We ran DD-r²SCANH with spin-orbit coupling on the indium chromium niobium oxide InCrNbO₇ (space group P3̄, No. 147) and found that its calculated band gap is 4.36 eV.
We ran r²SCAN on the CaPtSiO₅ (100) surface (space group C2/c, No. 15) and found that its work function is 5.87 eV.
We ran r²SCAN+U on MgWO₄ (magnesium wolframate) (space group Cmmm, No. 65) and found that its magnetic moment is 0.00 μB per atom.
When a H interstitial defect (Hᵢ) in double perovskite Sr₂ScTaO₆ (space group P2₁/c, No. 14) is calculated with r²SCAN (remark: may include the filling of a band), the binding energy of one added H atom is -2.40 eV.
When MgGa₂O₄ (magnesium gallium oxide) (space group P3̄m1, No. 164) is calculated with r²SCAN+rVV10, the formation energy is -2.33 eV per atom.
We ran r²SCAN on the scandium niobium oxide ScNb₃O₆ (space group P6₃/mcm, No. 193) and found that its magnetic moment is 0.00 μB per atom.
We ran r²SCAN on Sc₆B₈NF (space group P2₁/m, No. 11) and found that its magnetic moment is 0.00 μB per atom.
We ran rev-vdW-DF2 on the barium tin arsenide BaSn₂As₂ (space group R3̄m, No. 166) and found that its calculated excess of a free layer's least direct gap over its band gap is 0.00 eV, its depth of a free layer's highest filled level below the vacuum's is 4.50 eV, its step in the vacuum level across a free layer is 0.00 eV, its calculated excess of a free layer's band gap over the crystal's is 0.74 eV and its net moment of a free layer is 0 μB per nm².
We ran r²SCAN on a (102) slab of hafnium copper zinc germanide Hf₂CuZnGe₂ (space group Pmc2₁, No. 26) and found that its adsorption energy of H by r2SCAN is -0.39 eV.
When a (010) slab of scandium bismuth telluride Sc₄Bi₃Te (space group Cmmm, No. 65) is calculated with r²SCAN (remark: on the Sc2BiTe side of (010), next to Bi and Sc), the barrier to splitting adsorbed N2 in r2SCAN is 1.01 eV and the barrier to splitting gaseous N2 in r2SCAN is 1.85 eV.
When the cesium lithium sulfide CsLiS (space group P4/nmm, No. 129) is calculated with r²SCAN+rVV10, the magnetic moment is 0.00 μB per atom.
When the lead tin telluride PbSn₇Te₈ (space group Fm3̄m, No. 225) is calculated with r²SCAN+rVV10, the volume is 32.0 Å³ per atom.
When the (101) surface of AgCd2AlO4 (space group I-42m) is calculated with r²SCAN, the surface energy is 0.98 J/m².
When BiAsO₃ (space group P2₁/c, No. 14) is calculated with r²SCAN+rVV10, the hole self-trapping energy is 0.22 eV and the depth of the self-trapped hole's level is 0.87 eV.
We ran r²SCANh on CuBS2 (space group I-42d) and found that its formation energy is -0.48 eV per atom.
We ran HSE on Li₄CaSi₂S₂ (space group P3̄m1, No. 164) and found that its calculated least direct gap is 2.38 eV.